Calculated properties

1. reaction of aqueous OH⁻ and N(CH₃)₄⁺ with Si(SiH₃)F₂-H that breaks its Si-H bond (a cluster representing silicon), associative mechanism, 3 additional explicit waters, preformed etchant complex at 1 mol/L: LC-ωPBE-D3(BJ)/SMD//B3LYP-D4 (remark: this method missed its lab check) ΔGRC relative to isolated reactants (T = 25 °C) 27.7 kJ/mol, G_rel of the 1st intermediate (adduct, T = 25 °C, referenced to separated reactants) -60.9 kJ/mol, ΔG(separated reactants → Int2) at 25 °C, with the bond cleaved and a new substituent on the central atom 7.8 kJ/mol, G(product complex) − G(separated reactants) at 25 °C -142.1 kJ/mol
2. Si–Si bond cleavage in the silicon cluster model SiF₃-SiF₃ by HF in water, extra explicit waters: 3, etchant: 1 M, mechanism: associative: ωB97M-V/SMD//B3LYP-D4 (remark: this method missed its lab check) ΔGRC relative to isolated reactants (T = 25 °C) -6.3 kJ/mol, G(TS1) − G(separated reactants) for Si–F bond formation with H transfer at 25 °C -3.0 kJ/mol, G_rel of the 1st intermediate (adduct, T = 25 °C, referenced to separated reactants) -35.6 kJ/mol, ΔG(separated reactants → Int2) at 25 °C, with the bond cleaved and a new substituent on the central atom 9.2 kJ/mol, G(product complex) − G(separated reactants) at 25 °C -138.6 kJ/mol
3. aqueous cleavage of the Si-O bond of Si(OH)3-OB(OH)3⁻ (a cluster model of borosilicate glass) by H3PO4 with H3O⁺, associative mechanism, 3 additional explicit waters, preformed etchant complex at 1 mol/L: ωB97M-V/C-PCM//B3LYP-D4 (remark: this method missed its lab check) ΔGRC relative to isolated reactants (T = 25 °C) -58.9 kJ/mol, Gibbs free energy of the first transition state (Si-O bond formation) relative to the separated reactants at 25 °C -2.0 kJ/mol, G_rel of the 1st intermediate (adduct, T = 25 °C, referenced to separated reactants) -8.9 kJ/mol, free energy of the hydrogen-transfer transition state TS2 with respect to the isolated reactants at 25 °C -2.5 kJ/mol, relative free energy at 25 °C of the adduct formed as the second intermediate, with the sum of the isolated reactants set to zero -9.1 kJ/mol, relative Gibbs energy of TS3 (Si-O scission, 25 °C, separated reactants = 0) -7.5 kJ/mol
4. the aqueous oxidation of the Si-C bond of Si(OSiH3)(OH)2-CH3 (a cluster model of a low-k organosilicate) by H2O2, 3 further explicit waters, etchant at 1 mol/L, multistep oxidation: PBE0-D3(BJ)/SMD//B3LYP-D4 (remark: this method missed its lab check) ΔGRC relative to isolated reactants (T = 25 °C) 14.3 kJ/mol, Gibbs energy of the addition intermediate at 25 °C measured from the isolated reactants 94.5 kJ/mol, Gibbs energy of the second transition state relative to the separated reactants (C-O forms, Si-C breaks and O-O breaks, 25 °C) 155.0 kJ/mol, G(product complex) − G(separated reactants) at 25 °C -318.0 kJ/mol
5. the aqueous cleavage of the Si-O bond of Si(C(CH3)3)(CH3)2-OSiH3 (a cluster model of a silylated oxide or low-k film) by water, 3 further explicit waters, in pure water, direct path with no adduct: PBE0-D3(BJ)/SMD//B3LYP-D4 (remark: this method missed its lab check) ΔGRC relative to isolated reactants (T = 25 °C) 16.6 kJ/mol, free-energy barrier from the separated reactants for forming one Si–O bond and cleaving another Si–O bond with 4 hydrogen transfers at 25 °C 159.4 kJ/mol, G(product complex) − G(separated reactants) at 25 °C 23.6 kJ/mol
6. the aqueous cleavage of the Si-H bond of Si-H at a corner of a ten-atom cage cut from silicon and capped with H, as on a (111) face (a cluster model of silicon) by HF with H3O⁺, 3 further explicit waters, etchant at 1 mol/L, its parts already together, direct path with no adduct: ωB97M-V/SMD//B3LYP-D4 (remark: this method missed its lab check) ΔGRC relative to isolated reactants (T = 25 °C) 32.0 kJ/mol, Gibbs energy of activation Δ‡G from separated reactants (silicon–fluorine bond formation, silicon–hydrogen bond cleavage and hydrogen transfer, T = 25 °C) 143.0 kJ/mol, G(product complex) − G(separated reactants) at 25 °C -34.1 kJ/mol
7. the aqueous cleavage of the Si-Si bond of SiH2(SiH3)-SiH3 (a cluster model of silicon) by HF2⁻, 2 further explicit waters, etchant at 1 mol/L, associative path: ωB97M-V/SMD//B3LYP-D4 (remark: this method missed its lab check) ΔGRC relative to isolated reactants (T = 25 °C) 29.2 kJ/mol, Gibbs free energy of the first transition state (Si-F bond formation) relative to the separated reactants at 25 °C 68.3 kJ/mol, G_rel of the 1st intermediate (adduct, T = 25 °C, referenced to separated reactants) 61.6 kJ/mol, ΔG(separated reactants → Int2) at 25 °C, with the bond cleaved and a new substituent on the central atom 93.4 kJ/mol, free energy of TS3 with respect to the isolated reactants at 25 °C for Si–O bond formation with 2 hydrogen transfers 96.0 kJ/mol, G(product complex) − G(separated reactants) at 25 °C -73.8 kJ/mol
8. reaction of GeH(SiH₃)₂–OH (model compound for SiGe) with HF and the H₃O⁺ ion that cleaves the Ge–O linkage in water, associative mechanism, 3 additional explicit waters, preformed etchant complex at 1 mol/L: PBE0-D3(BJ)/SMD//B3LYP-D4 (remark: this method missed its lab check; a structure keeps a stray imaginary mode) ΔGRC relative to isolated reactants (T = 25 °C) 12.2 kJ/mol
9. aqueous cleavage of the Si-O bond of SiF-O at a corner of the cube Si8O12, whose other corners bear H (a cluster model of SiO2) by water, pure water, 3 explicit water molecules added, via the associative pathway: ωB97M-V/SMD//B3LYP-D4 (remark: this method missed its lab check) ΔGRC relative to isolated reactants (T = 25 °C) 22.6 kJ/mol, Gibbs energy of the addition intermediate at 25 °C measured from the isolated reactants 48.9 kJ/mol, ΔG(TS2, Si–O cleavage + 2 H transfers) vs. separated reactants at 25 °C 65.2 kJ/mol, G(product complex) − G(separated reactants) at 25 °C 16.7 kJ/mol
10. rupture of the silicon–oxygen bond of the low-k organosilicate model compound Si(OSiH₃)(CH₃)₂-OSiH₃ by the combined action of H₃PO₄ and H₃O⁺ in an aqueous medium, associative mechanism, 3 additional explicit waters, preformed etchant complex at 1 mol/L: r2SCAN-D4/SMD//B3LYP-D4 (remark: this method missed its lab check) ΔGRC relative to isolated reactants (T = 25 °C) 24.9 kJ/mol, G(TS1) − G(separated reactants) for Si–O bond formation with H transfer at 25 °C 87.2 kJ/mol, Gibbs energy of the addition intermediate at 25 °C measured from the isolated reactants 79.5 kJ/mol, ΔG_TS2 (Si-O breaking + H transfer, T = 25 °C, relative to the free reactants) 80.3 kJ/mol, G(product complex) − G(separated reactants) at 25 °C 32.9 kJ/mol
11. cleavage of the Si–Si bond in the Si cluster model Si(OH)₃-Si(SiH₃)₃ by aqueous F⁻, extra explicit waters: 3, etchant: 1 M, mechanism: associative: LC-ωPBE-D3(BJ)/SMD//B3LYP-D4 (remark: this method missed its lab check) ΔGRC relative to isolated reactants (T = 25 °C) 18.7 kJ/mol, Gibbs free energy of the first transition state (Si-F bond formation) relative to the separated reactants at 25 °C 51.3 kJ/mol, G_rel of the 1st intermediate (adduct, T = 25 °C, referenced to separated reactants) 29.3 kJ/mol, ΔG(separated reactants → Int2) at 25 °C, with the bond cleaved and a new substituent on the central atom 18.2 kJ/mol, free energy of the H-transfer transition state TS3 relative to the isolated reactants at 25 °C 29.8 kJ/mol, G(product complex) − G(separated reactants) at 25 °C -50.7 kJ/mol
12. Si-O bond breaking by H₃PO₄(aq) in SiO₂ modeled as a Si(OH)₂F-OSi(OH)₃ cluster, extra explicit waters: 2, etchant: 1 M, mechanism: associative: r2SCAN-D4/SMD//B3LYP-D4 (remark: this method missed its lab check) ΔGRC relative to isolated reactants (T = 25 °C) -11.9 kJ/mol, Gibbs free energy of the first transition state (Si-O bond formation) relative to the separated reactants at 25 °C 25.9 kJ/mol, Gibbs energy of the addition intermediate at 25 °C measured from the isolated reactants 17.2 kJ/mol, ΔG_TS2 (Si-O breaking + H transfer, T = 25 °C, relative to the free reactants) 38.4 kJ/mol, G(product complex) − G(separated reactants) at 25 °C 11.5 kJ/mol